1. Hf2TeSH2Br2 (space group Pm, monoclinic): GW (G₀W₀@r²SCAN) onset energy of strong light absorption (abs. coeff. 10/μm) 3.010 eV, reflectance at 589 nm 22.89 %, refractive index n (λ = 589 nm) 2.834, imaginary part of the refractive index at 589 nm 0.000, refractive index n (λ = 193 nm) 2.418, imaginary part of the refractive index at 193 nm 1.870
2. Y3Cr5O12 (space group Ia-3d, cubic): HSE06 calculated energy gap 2.31 eV